Computed values

Formula & Symmetry & Case & Functional & Result \\
\hline
Ba2Pd2Se3S & Pm & - & ωB97X & calculated band-gap energy 5.29 eV \\
GaIn3PSb3 & Cm, monoclinic & (010) facet, 11.1 Å thick film & SevenNet-l3i5 (machine-learned potential) & surface energy γ 0.37 J/m² \\
InAuMg & - & (110) film, thickness ≈ 9 Å, Cu substituted for the outermost Au & hybrid DFT (HSE06) & D(E) averaged from about 0.2 eV below to about 0.2 eV above E_F 0.304 states/eV per atom \\
Bi2SnZr6 & P-62m, hexagonal & (10-10) facet, 6.7 Å thick film & DFT (PBEsol) & calculated band-gap energy 0.00 eV \\